* RhPt (I41/amd), neutral Pt-on-Rh antisite, 32-atom cell: r2SCAN meta-GGA mean outward NN displacement Δr around the defect 0.019 Å, maximum host-atom displacement 0.023 Å
* Ga6AlAs7 (R3), neutral arsenic-site vacancy (site 1 of 3), 42 atoms/cell: r2SCAN meta-GGA mean outward NN displacement Δr around the defect -0.256 Å, maximum host-atom displacement 0.301 Å
* MgZn5S5Se (P3m1), neutral selenium-site vacancy, 48 atoms/cell: HSE06 hybrid DFT mean outward NN displacement Δr around the defect -0.234 Å, maximum host-atom displacement 0.423 Å
* hilgardite-1A (Ca2H2B5O10Cl) (P1), neutral O vacancy (site 2 of 10), 40-atom cell: r2SCAN meta-GGA mean outward NN displacement Δr around the defect -0.172 Å, maximum host-atom displacement 0.364 Å